Calculations on CH3NH* → CH3N* + H* on Ru(10-11) with optB88-vdW//rev-vdW-DF2 (remark: the same calculation in rev-vdW-DF2 missed its lab check) yield an activation barrier relative to the adsorbed reactant of 0.79 eV.